Compound  Space group  Functional  Calculated energy band gap [eV]
monoclinic S₃Se₂TeW₃  P2₁, #4  DFT-HSE06  1.3
TlInO2F2  Fdd2  DFT-HSE06  1.9
tetragonal B₂Be₅F₁₆  P4̄, #81  DD-r2SCANH  16.3
orthorhombic HNiSnY  Pnma, #62  DFT-PBE  0.0